First-principles data

A15 V3Ga [Pm-3n] was studied in SevenNet-0 (machine-learned potential), where its formation energy from the elements equals -0.18 eV atom⁻¹.
Th3Te3H3IBr2 [Cm] was studied in MS0 (remark: doubtful: it includes the strain energy of another functional's geometry), where its formation energy from the elements equals -1.24 eV atom⁻¹.
Within DFT-LDA, Cd2Zn2SeTe3 [P3m1] (remark: doubtful: it includes the strain energy of another functional's geometry) is found to have a formation energy from the elements of -0.36 eV atom⁻¹.
Within DFT (r2SCAN), Na2Li2CaP2 [R-3m] is found to have a formation energy from the elements of -0.82 eV atom⁻¹.
Ca2Al2S2Se3 [P-3m1] was studied in DFT (r2SCAN) (remark: doubtful: it includes the strain energy of another functional's geometry), where its formation energy from the elements equals -1.65 eV atom⁻¹.
Within r²SCAN-L, MgZnHg2SeTe3 [Pmm2] is found to have a formation energy from the elements of -0.45 eV atom⁻¹.
Within DFT (PBEsol), ZrNbMo2Ge2 [P4mm] is found to have a formation energy from the elements of -0.44 eV atom⁻¹.
BeZn2STe2 [P63mc] was studied in DFT (r2SCAN), where its formation energy from the elements equals -0.64 eV atom⁻¹.
Ga4Te5Se [Cm] was studied in DFT-LDA, where its formation energy from the elements equals -0.23 eV atom⁻¹.
Within RPA@r²SCAN, L12 AuAg3 [Pm-3m] is found to have a formation energy from the elements of -0.06 eV atom⁻¹.
Within MS0, Nb3Rh [Fm-3m] is found to have a formation energy from the elements of -0.27 eV atom⁻¹.
TaNiCuAl [F-43m] was studied in DFT (PBEsol), where its formation energy from the elements equals -0.28 eV atom⁻¹.
InGa3P3As [P3m1] was studied in r²SCAN+rVV10 (remark: doubtful: it includes the strain energy of another functional's geometry), where its formation energy from the elements equals -0.41 eV atom⁻¹.
Ba2MgAu [Amm2] was studied in DFT-LDA, where its formation energy from the elements equals -0.37 eV atom⁻¹.
Within DFT-LDA, Zr3S2Se4 [P-3m1] (remark: doubtful: it includes the strain energy of another functional's geometry) is found to have a formation energy from the elements of -1.44 eV atom⁻¹.
Within vdW-DF3-opt2, TiNb2V2N5 [P3m1] (remark: doubtful: it includes the strain energy of another functional's geometry) is found to have a formation energy from the elements of -1.40 eV atom⁻¹.